DFT results

Crystal, System, Functional, Remark, Bader charge on W at the site of attack [e], Bader charge of the leaving oxygen [e], QTAIM charge of the molecule's O atom [e], QTAIM charge of the transferred H atom [e]
WO3 in non-crystalline form, "reaction W-O + H2O → W-OH + H-O of one molecule with one W-O bond, transition state for one 1.76 Å W–O bond chosen for a low TS energy, attacked W bonded to 5 O, leaving O bonded to 2 W with a bond angle of 126°", r2SCAN+rVV10, "a learned potential made the glass; other bonds change too; its cells are open ones, with large voids", 3.01, -1.30, -1.23, 0.64